Calculated properties

formula; space group; method; DOS within ~0.2 eV of EF [states/eV per atom]
ordered Hf0.5Ti0.5TaSi2; Pmmm, no. 47; GGA-PBEsol; 0.482